Computed values

Crystal & Symmetry & System & Method & Remark & Result \\
\hline
amorphous In-Zn-O with In:Zn = 2:1 & - & Zn atom (neighbours O at 1.91, 1.93, 1.96 and 2.18 Å; nearest metal Zn at 2.93 Å), defect-free, quenched sample 5 & LAK ΔSCF on r2SCAN geometries & not checked against measurements; a learned potential made the glass & XPS chemical shift ΔE$_b$ of the Zn 2p level relative to its mean in the defect-free film -0.14 eV \\
β-SiC & - & tungsten atom occupying a carbon lattice site, charge +2, W relaxed off the site & r2SCAN + T-matrix & not checked against measurements; the defect's scattering is probably a little low; a charged defect's resonance can depend on the cell's size & f$_{res}$,min from the phonon scattering phase shifts, sharp or broad resonance 3.6 THz \\
amorphous indium gallium zinc oxide with an atomic ratio of In:Ga:Zn = 5:1:3 & - & O atom (bonded to 3 In and 1 Ga; to 2 In and 1 Ga without the defect; 3.52 Å from the defect) at interstitial H (charge -1; as a hydroxyl; nearest metals Zn at 2.6 Å, Zn at 2.6 Å, In at 2.6 Å, In at 2.6 Å and Ga at 2.7 Å) & r2SCAN & such values missed their lab check; a learned potential made the glass; metals trap two of the electrons, and in HSE06 such forms are almost never as stable as charge +1; includes a lasting rearrangement of the glass; the sign means little, as η is near 1 & ¹⁷O C_Q -2.92 MHz; electric field gradient asymmetry parameter 0.90 \\
Ti_Ru substitutional defect in amorphous Ru$_{72}$B$_{28}$ & - & mean over sites & RPBE on r2SCAN geometries & not checked against measurements; a learned potential made the glass; only 1 site gave a value; sites were chosen for an easy hop of the host's atom & E$_m$ into a neighbouring V_Ru 1.09 eV \\
monoclinic HfO2 & P21/c & In on Hf's site next to N on O's site, charge +1, spin 1/2, on the O site with 3 Hf at a mean 2.08 Å, about C1 symmetry, nucleus: O with 3 Hf at 2.05 to 2.11 Å, 2.7 Å from the atom with the most spin & HSE06 & - & p-orbital spin population in the atom's PAW sphere 0.024 electrons \\
Ba$_5$Sn$_4$O$_{13}$ member of the Ruddlesden-Popper homologous series & - & stress-free, space group I4/mmm, the ideal Ruddlesden-Popper cell's axes a ≤ b, single domain at 0 K and fixed strain & PBEsol & its symmetry isn't settled & static dielectric constant along a 22.2; static dielectric tensor component ε$_{bb}$ 22.2; static dielectric constant along c 17.9 \\
amorphous In-Zn-O with In:Zn = 1:2 & - & O atom (bonded to 2 In and 2 Zn; 3.58 Å from the defect) at an O vacancy holding two H (charge 0; as two H on metals; the missing O was bonded to 1 In and 3 Zn; nearest metals Zn at 1.8 Å, In at 1.8 Å, Zn at 2.2 Å, Zn at 2.7 Å and In at 3.2 Å) & r2SCAN & not checked against measurements; a learned potential made the glass; with the core hole its sign may differ & ΔE$_B$(O 1s, initial state) with respect to the pristine-film O average 0.29 eV; initial-state contribution to the O 1s binding energy shift, referenced to the same atom with no defect present 0.18 eV \\
hydroxylated α-cristobalite SiO$_2$(101) with 4.9 single silanols per nm² & - & reaction O-Zr(NMe2)3* + NH2 → O-Zr(NMe2)2(NMeCH2)* + NH3 (hydrogen abstraction by a radical; following O-H* + Zr(NMe2)4 → O-Zr(NMe2)3* + HNMe2; the grafted Zr is bonded to one O and one OH of the surface), 1.63 nm² cell & HSE06-D3(BJ)//r2SCAN+rVV10 & not checked against measurements; a lower path may exist; depends on whether the radical takes a hydrogen bond; the starting surface has a lower form & ΔE‡ (from the adsorbed state) 0.04 eV; TS energy vs. separated reactants -0.04 eV; E$_a$,rev (from adsorbed products) 1.09 eV; energetic span of the reaction path, desorption included (largest rise from any state to a later one) 0.14 eV \\
amorphous Si3N4 with 4.3 NH2 and 4.3 NH per nm² & - & band of the symmetric N-H stretch of NH2 bonded to Si (2 modes per cell) at the reacting site before the step N-H* + SiMe3(NMe2) → N-SiMe3* + HNMe2, 1.2 nm² cell & r2SCAN+rVV10 & such values missed their lab check in r2SCAN+rVV10; one small patch, and a learned potential made the glass & min. harmonic freq. in the band 3476 cm-1; highest harmonic frequency in the band 3501 cm-1 \\
t-ZrO$_2$:Ca (P42/nmc) with 6.25% Ca on the cation sublattice and 3.12% charge-compensating V_O on the O sublattice & - & clamped to the polar phase's (001) plane at 0% biaxial strain, in its own lowest orientation, one quasi-random Zr30Ca2O62 cell & r2SCAN+rVV10 & not checked against measurements; the tetragonal cell is distorted, and is tetragonal only on average & pseudocubic short-axis length 5.091 Å; b$_{pc}$ (a$_{pc}$ ≤ b$_{pc}$ ≤ c$_{pc}$) 5.137 Å; longest cell edge in the pseudocubic setting 5.221 Å \\
pristine tantalum (110) substrate & - & surface Ta atom (bonded to H and 10 Ta; level with the adsorbate-free surface's top heavy atom) beside the adsorbed product of the step Hf(NMe2)4 → Hf(NMe2)3* + NMe2*, coverage 0.81 per nm² & RPBE ΔSCF on r2SCAN+rVV10 geometries & its lab check passed, but had no case like this; the product may have lower forms & Ta 4f7/2 BE (vs. E$_F$, one-point calibration to experiment) 21.89 eV; Ta 4f7/2 BE shift from the substrate signal 0.32 eV \\
inward diffusion of P at the Mo(110) surface & - & 1.8 P atoms/nm², from its most stable site on the surface to that up to 2.15 Å deep & BEEF-vdW + harmonic transition-state theory on rescaled rev-vdW-DF2 geometries and vibrations & not checked against measurements; the saddle leads to a state with a displaced host atom & log₁₀(k/s⁻¹) at 200 °C -55.2; log₁₀(k/s⁻¹) at 300 °C -43.4; log₁₀(k/s⁻¹) at 400 °C -35.0 \\